Task: estimate the PBEsol+DMFT result for rhombohedral LaCoH6 [R-3m] (biaxial ε∥ = -0.5%, (0001) plane).
Answer: largest lasting moment of a d shell in the paramagnet 0.000 μB and largest instantaneous moment of a d shell 1.230 μB

Q: What does PBEsol+DMFT give for orthorhombic VPSe [Immm] (constrained to the NbPSe lattice)?
A: The largest lasting moment of a d shell in the paramagnet is 0.426 μB, the largest instantaneous moment of a d shell is 1.899 μB and the mass enhancement of the quasiparticles is 1.372.

Task: estimate the PBEsol+DMFT result for tetragonal VCo2Zn [P4/mmm].
Answer: largest lasting moment of a d shell in the paramagnet 0.309 μB, largest instantaneous moment of a d shell 1.845 μB and mass enhancement of the quasiparticles 1.532

Q: What does PBEsol+DMFT give for Ru3Pt [Pm-3m] (on the lattice of Fe3Pt)?
A: The largest lasting moment of a d shell in the paramagnet is 0.130 μB, the largest instantaneous moment of a d shell is 1.570 μB and the mass enhancement of the quasiparticles is 1.192.

Task: estimate the PBEsol+DMFT result for ZrNiAs [P63/mmc].
Answer: largest lasting moment of a d shell in the paramagnet 0.050 μB, largest instantaneous moment of a d shell 0.977 μB and mass enhancement of the quasiparticles 1.115

Task: estimate the PBEsol+DMFT result for orthorhombic NbCoMo4 [Cmmm].
Answer: largest lasting moment of a d shell in the paramagnet 0.888 μB, largest instantaneous moment of a d shell 1.764 μB and mass enhancement of the quasiparticles 1.775

Q: What does PBEsol+DMFT give for tetragonal NbSiAs [P4/nmm] (biaxial ε∥ = -2%, (110) plane)?
A: The largest lasting moment of a d shell in the paramagnet is 0.000 μB, the largest instantaneous moment of a d shell is 1.698 μB and the mass enhancement of the quasiparticles is 1.052.

Q: What does PBEsol+DMFT give for hexagonal ZrTi [P-6m2] (superlattice, 1/1 stacking)?
A: The largest lasting moment of a d shell in the paramagnet is 0.127 μB, the largest instantaneous moment of a d shell is 1.658 μB and the mass enhancement of the quasiparticles is 1.097.

Q: What does PBEsol+DMFT give for tetragonal TiTaAu [P4/nmm]?
A: The largest lasting moment of a d shell in the paramagnet is 0.137 μB.

Q: What does PBEsol+DMFT give for CoBiSe [Pmn21]?
A: The largest lasting moment of a d shell in the paramagnet is 0.202 μB, the largest instantaneous moment of a d shell is 1.387 μB and the mass enhancement of the quasiparticles is 1.427.

Task: estimate the PBEsol+DMFT result for cubic ScNbCo4 [F-43m] (biaxial ε∥ = +1%, (110) plane).
Answer: largest lasting moment of a d shell in the paramagnet 0.252 μB, largest instantaneous moment of a d shell 1.775 μB and mass enhancement of the quasiparticles 1.441

Q: What does PBEsol+DMFT give for tetragonal MoWS6 [P4cc]?
A: The largest lasting moment of a d shell in the paramagnet is 0.000 μB and the largest instantaneous moment of a d shell is 1.653 μB.

Q: What does PBEsol+DMFT give for tetragonal ScCo2Ag [P4/mmm]?
A: The largest lasting moment of a d shell in the paramagnet is 0.831 μB, the largest instantaneous moment of a d shell is 1.562 μB and the mass enhancement of the quasiparticles is 2.619.

Q: What does PBEsol+DMFT give for tetragonal CoGa2Se4 [I-42m] ((001)-plane biaxial strain: +1.5%, cell clamped out of plane)?
A: The largest lasting moment of a d shell in the paramagnet is 2.839 μB and the largest instantaneous moment of a d shell is 2.877 μB.

Q: What does PBEsol+DMFT give for tetragonal LaPdAsF [P4/nmm]?
A: The largest lasting moment of a d shell in the paramagnet is 0.050 μB, the largest instantaneous moment of a d shell is 0.757 μB and the mass enhancement of the quasiparticles is 1.026.

Task: estimate the PBEsol+DMFT result for rhombohedral Zr2FeAl3 [R-3m].
Answer: largest lasting moment of a d shell in the paramagnet 1.123 μB, largest instantaneous moment of a d shell 2.037 μB and mass enhancement of the quasiparticles 1.545